r2SCAN run on triclinic AgZnF₅ (P1̄, no. 2) finished: cell volume per atom = 13.6 A^3/atom
r2SCAN+rVV10 run on monoclinic Zr₅Te₈ (C2/m, no. 12) finished: shear modulus G = 32.2 GPa, tensile modulus = 80.1 GPa, lateral contraction ratio ν = 0.24, mass density = 6.49 g cm⁻³, inverse volume compressibility = 51.7 GPa, A^U = 0.27
r2SCAN run on rhombohedral RbKLiAlF₆ (R3̄m, no. 166) finished: F 2p PDOS per atom integrated over occupied states = 5.8, F 2p-band center vs. VBM (occupied states) = -1.39 eV
r2SCAN run on tetragonal NbPd₂Zn (P4/mmm, no. 123) finished: 4d-projected local density of states at the Fermi level per eV per niobium atom = 1.02, 4d-projected local density of states at the Fermi level per eV per palladium atom = 0.26, 3d-projected local density of states at the Fermi level per eV per zinc atom = 0.006
r2SCAN run on rhombohedral Ta₂V₃Fe (R3̄m, no. 166) finished: electronic density of states at the Fermi level N(E_F) = 0.79 per eV per atom
r2SCAN+rVV10 run on La2ThPuSe4 (P2/m) finished: formation enthalpy = -2.05 eV atom⁻¹
r2SCAN run on rhombohedral La₂Co₃Ni (R3̄m, no. 166) finished: La 5d PDOS per atom integrated over occupied states = 2.6, barycentre of the filled part of the La 5d band referenced to the Fermi energy = -2.71 eV, La 4f PDOS per atom integrated over occupied states = 0.3, barycentre of the filled part of the La 4f band referenced to the Fermi energy = -1.87 eV, Co 3d PDOS per atom integrated over occupied states = 7.8, barycentre of the filled part of the Co 3d band referenced to the Fermi energy = -2.41 eV
r2SCAN run on monoclinic BaMnS₃ (C2/c, no. 15) finished: stiffness coefficient c46 = 1.8 GPa